DFT results

beta-Si3N4 [P63/m], Mg on Si's site, net spin 2 μB at charge 0 and 1 μB at charge -1 / HSE06 (remark: such values missed their lab check) / 1D effective phonon energy ħΩ, charge 0, 0/-1 CCD: 54 meV / energy released on relaxing charge state -1 from the equilibrium geometry of charge state 0 to its own: 0.80 eV / HR factor, q = -1, starting at the q = 0 geometry: 10 / 1D effective phonon energy ħΩ, charge -1, 0/-1 CCD: 69 meV / FWHM at 0 K of the luminescence from electron capture by a centre of charge 0: 0.64 eV
baddeleyite-type hafnium dioxide, Li_Hf, spin state with total moment 1 μB for defect charge 0 and 0 μB for defect charge -1 / HSE06 (remark: such values missed their lab check) / 1D effective phonon energy ħΩ, charge 0, 0/-1 CCD: 29 meV / energy released on relaxing charge state -1 from the equilibrium geometry of charge state 0 to its own: 1.61 eV / HR factor, q = -1, starting at the q = 0 geometry: 48 / 1D effective phonon energy ħΩ, charge -1, 0/-1 CCD: 30 meV / FWHM at 0 K of the luminescence from electron capture by a centre of charge 0: 0.58 eV